First-principles data

Sr6CrRu2O12 (space group C2/m); r2SCAN+U; resistivity times mean free path along worst axis: 217 ×10⁻¹⁶ Ω m²; spin polarisation of current: -100 %
Y3RuZn8 (space group #160); r2SCAN; resistivity times mean free path along worst axis: 38.5 ×10⁻¹⁶ Ω m²